DFT results

formula & symmetry & case & theory & calculated band-gap energy [eV] \\
\hline
CdBrF & Pnma, #62 & - & r2SCAN & 2.92 \\
Sn₂Sb₂Te₅ & P-3m1, #164 & start: r²SCAN & GW (G0W0 from r²SCAN) & 0.48 \\
PbHgF₆ & R-3, #148 & - & HSE06 & 3.08 \\
rhombohedral cadmium monouranate & - & - & HSE06 & 3.55 \\
I-aurous bromide & - & - & HSE06 & 2.62 \\
LiCu₂Al & Fm-3m, #225 & - & r²SCAN+rVV10 & 0.00 \\
zinc platinocyanide (ZnPt(CN)₄) & P4₂/mcm, #132 & - & r²SCAN+rVV10 & 4.44 \\
AcRu₂In₂B & P4/mmm, #123 & - & r2SCAN & 0.00 \\